Computed values

With DFT (r2SCAN), we obtain for vacancy-assisted Sc migration in cubic C1 Ta1 (space group Fm-3m) (substitutional on the Ta site, paired with a Ta vacancy, chemical potentials limited by the elemental phases or spontaneous vacancy formation, competing compounds neglected) (remark: this method missed its lab check; a saddle isn't fully relaxed; diffusion in real samples may be far faster) an Ea for diffusion, equilibrium cv, Ta-rich of 8.30 eV and an Ea for diffusion, equilibrium cv, C-rich of 7.67 eV.
With DFT (r2SCAN), we obtain for vacancy-assisted Re migration in cubic Al1 Ru1 (space group Pm-3m) (substitutional on the Al site, paired with an Al vacancy, chemical potentials limited by the elemental phases or spontaneous vacancy formation, competing compounds neglected) (remark: this method missed its lab check; the vacancy wasn't relaxed in its final electronic state; diffusion in real samples may be far faster) an Ea for diffusion, equilibrium cv, Ru-rich of 7.14 eV and an Ea for diffusion, equilibrium cv, Al-rich of 8.56 eV.
Calculations on vacancy-assisted Fe migration in hexagonal C1 Mo1 (space group P-6m2) (substitutional on the C site, paired with a C vacancy, chemical potentials limited by the elemental phases or spontaneous vacancy formation, competing compounds neglected) with optB86b-vdW on r2SCAN geometries (remark: the same calculation in r2SCAN missed its lab check; a lower path may be missing; diffusion in real samples may be far faster) yield an Ea for diffusion, equilibrium cv, Mo-rich of 3.89 eV and an Ea for diffusion, equilibrium cv, C-rich of 4.34 eV.
With RPBE on r2SCAN geometries, we obtain for Li migration by the vacancy mechanism in MoN (space group Pnma) (on Mo's site, paired with a vacancy of Mo, axes b < c < a, rich limits set by the pure elements or spontaneous vacancies, ignoring other compounds) (remark: the same calculation in r2SCAN missed its lab check; the perfect host can distort, which makes this less sure; a structure wasn't relaxed in its final electronic state; diffusion in real samples may be far faster) an Ea for diffusion, equilibrium cv, Mo-rich of 2.98 eV and an Ea for diffusion, equilibrium cv, N-rich of 2.54 eV.
Calculations on vacancy-assisted Cd migration in cubic Ni3 Si1 (space group Pm-3m) (substitutional on the Ni site, paired with a Ni vacancy, chemical potentials limited by the elemental phases or spontaneous vacancy formation, competing compounds neglected) with DFT (r2SCAN) (remark: this method missed its lab check; an upper bound; diffusion in real samples may be far faster) yield an Ea for diffusion, equilibrium cv, Ni-rich of 2.40 eV and an Ea for diffusion, equilibrium cv, Si-rich of 1.82 eV.
With DFT (r2SCAN), we obtain for Zr migration by the vacancy mechanism in ZrSi2 (space group Cmcm) (self-diffusion, axes c < a < b, rich limits set by the pure elements or spontaneous vacancies, ignoring other compounds) (remark: this method missed its lab check; a lower path may be missing; diffusion in real samples may be far faster) an Ea for diffusion, equilibrium cv, Zr-rich of 8.43 eV and an Ea for diffusion, equilibrium cv, Si-rich of 6.85 eV.
Calculations on vacancy-assisted Pd migration in orthorhombic Ni2 Si1 (space group Pnma) (at a Ni lattice site with a paired Ni vacancy, cell axes ordered b < a < c, rich limits bounded by the pure elements or by spontaneously forming vacancies, no competing compounds included) with RPBE on r2SCAN geometries (remark: the same calculation in r2SCAN missed its lab check; diffusion in real samples may be far faster) yield an Ea for diffusion, equilibrium cv, Ni-rich of 2.23 eV and an Ea for diffusion, equilibrium cv, Si-rich of 1.46 eV.
Calculations on vacancy-assisted Ca migration in cubic Al1 Mo3 (space group Pm-3n) (substitutional on the Mo site, paired with a Mo vacancy, chemical potentials limited by the elemental phases or spontaneous vacancy formation, competing compounds neglected) with RPBE on r2SCAN geometries (remark: the same calculation in r2SCAN missed its lab check; an upper bound; diffusion in real samples may be far faster) yield an Ea for diffusion, equilibrium cv, Mo-rich of 5.54 eV and an Ea for diffusion, equilibrium cv, Al-rich of 5.23 eV.